r²SCAN gives WSiC2 in P63/mmc a B<sub>0</sub> of 339 GPa.